Simulation summary

[GGA-PBEsol] CdPbTe₂ [R-3m, #166], neutral point defect Cd_Pb, 28-atom host supercell, chemical potentials taken from the elemental phases: formation enthalpy = 0.2 eV
[r²SCAN] Ir(110) slab, 4.1-Å-thick slab: surface energy = 3.0 J/m2